Simulation summary

At the SCAN+rVV10 level, Si incorporated on the Pt sublattice in A15 PtMo$_{3}$ (space group Pm$\bar{3}$n) (substitution level 1/8) (remark: doubtful: it includes the strain energy of another functional's geometry) shows a ΔE$_{sub}$ of -0.52 eV. According to PBEsol, N incorporated on the O sublattice in FeHfBa$_{2}$O$_{6}$ (space group Fm$\bar{3}$m) (substitution level 1/18) has a ΔE$_{sub}$ of 3.90 eV. At the r²SCAN level, Hf incorporated on the Mg sublattice in chalcopyrite magnesium germanium phosphide (substitution level 1/8) shows a ΔE$_{sub}$ of 1.40 eV. According to HSE06+D3(BJ), Ge incorporated on the Se sublattice (next to 2 Ti and 1 Zr) in TiZrSe$_{4}$ (space group P2/m) (substitution level 1/16) (remark: doubtful: it includes the strain energy of another functional's geometry) has a ΔE$_{sub}$ of 3.43 eV. According to N12, La incorporated on the Sr sublattice (3-fold site) in InPd$_{2}$Sr$_{5}$ (space group Fmmm) (substitution level 1/20) (remark: doubtful: it includes the strain energy of another functional's geometry) has a ΔE$_{sub}$ of -0.26 eV. At the PBEsol level, I incorporated on the Te sublattice in Ti$_{2}$Te$_{3}$ (space group R$\bar{3}$) (substitution level 1/18) shows a ΔE$_{sub}$ of 0.11 eV. At the PET-OMat-S (machine-learned potential) level, In incorporated on the Ge sublattice (site 4 of 12) in SnGe$_{6}$Si (space group Cm) (substitution level 1/36) shows a ΔE$_{sub}$ of 0.46 eV. At the MACE-MPA-0 (machine-learned potential) level, Ni substituting for Co in CoPt6In (space group Pmmm) (1 in 4) shows a ΔE$_{sub}$ of 0.03 eV. According to optB88-vdW, W incorporated on the Ta sublattice (site 1 of 2) in 4Hc-tantalum diselenide (space group P6$_{3}$mc) (substitution level 1/12) (remark: doubtful: it includes the strain energy of another functional's geometry) has a ΔE$_{sub}$ of 1.05 eV. According to HSE06, Al substituting for Sn in Ba3Rh4Sn4 (space group I-42m) (1 in 12) (remark: doubtful: it includes the strain energy of another functional's geometry) has a ΔE$_{sub}$ of 0.29 eV. At the N12 level, B incorporated on the Al sublattice (site 2 of 2) in Al$_{3}$InSc$_{2}$N$_{6}$ (space group P$\bar{3}$m1) (substitution level 1/12) shows a ΔE$_{sub}$ of 3.80 eV. According to r²SCAN, C incorporated on the N sublattice (next to 2 Ga, 3 Sc and 1 Y) in GaSc$_{2}$Y$_{3}$N$_{6}$ (space group Cm) (substitution level 1/18) has a ΔE$_{sub}$ of 3.17 eV. According to HSE06, Al incorporated on the Si sublattice (site 1 of 2) in SnSiGe$_{2}$ (space group P$\bar{4}$m2) (substitution level 1/8) (remark: doubtful: it includes the strain energy of another functional's geometry) has a ΔE$_{sub}$ of 0.28 eV. According to HSE06, Ir incorporated on the Lu sublattice in M-type lutetium tantalate (space group C2/c) (substitution level 1/4) has a ΔE$_{sub}$ of 10.11 eV. At the HSE06 level, Si incorporated on the Te sublattice (next to 6 Sb) in GST124 (space group R3m) (substitution level 1/28) (remark: doubtful: it includes the strain energy of another functional's geometry) shows a ΔE$_{sub}$ of 1.64 eV. According to WC, Pd incorporated on the Rh sublattice in RhY$_{4}$ (space group I$\bar{4}$2d) (substitution level 1/6) (remark: doubtful: it includes the strain energy of another functional's geometry) has a ΔE$_{sub}$ of 0.29 eV. According to r²SCAN, Cu incorporated on the Zn sublattice in Zn$_{6}$Mo (space group Fm$\bar{3}$m) (substitution level 1/24) has a ΔE$_{sub}$ of 0.95 eV. At the r2SCAN+SOC level, Ga incorporated on the Sn sublattice in SnGeSi$_{2}$O$_{8}$ (space group P2/m) (substitution level 1/4) (remark: doubtful: it includes the strain energy of another functional's geometry) shows a ΔE$_{sub}$ of 0.31 eV. According to r2SCAN+D3(BJ), P incorporated on the N sublattice in barium nitride hydride (space group R3m) (substitution level 1/7) (remark: doubtful: it includes the strain energy of another functional's geometry) has a ΔE$_{sub}$ of -0.31 eV. At the r²SCAN level, Ti incorporated on the Zr sublattice (site 1 of 2) in Al$_{2}$ZnNiIr$_{2}$Zr$_{3}$ (space group Cm) (substitution level 1/9) shows a ΔE$_{sub}$ of 0.43 eV. At the rev-vdW-DF2 level, P substituting for N (2-fold site) in AgC2N2H4S (space group P-1) (1 in 12) (remark: doubtful: it includes the strain energy of another functional's geometry) shows a ΔE$_{sub}$ of 1.58 eV. According to PBEsol, Pd substituting for Mg in chalcopyrite MgSiAs2 (space group I-42d) (1 in 16) has a ΔE$_{sub}$ of 1.35 eV. At the PBEsol level, Nb substituting for In (10-fold site) in tetragonal InTe (space group I4/mcm) (1 in 16) (remark: doubtful: the cell's symmetry or starting geometry may have kept it from a lower structure) shows a ΔE$_{sub}$ of 1.76 eV. At the MACE-MPA-0 (machine-learned potential) level, Al incorporated on the Zn sublattice (6-fold site) in Zn$_{2}$Sr (space group P6$_{3}$/mmc) (substitution level 1/24) shows a ΔE$_{sub}$ of -0.16 eV.